Within r²SCAN+rVV10, SnLa2Te (P4/mmm) is found to have a net magnetic moment μ of 0.0 Bohr magnetons per atom.

Cu26Ta (Fm-3m) was studied in r2SCAN, where its net magnetic moment μ equals 0.0 Bohr magnetons per atom.

YGeBr (P-3m1) was studied in r²SCAN+D4, where its net magnetic moment μ equals 0.0 Bohr magnetons per atom.

Within r2SCAN, rock-salt MgO is found to have a net magnetic moment μ of 0.0 Bohr magnetons per atom.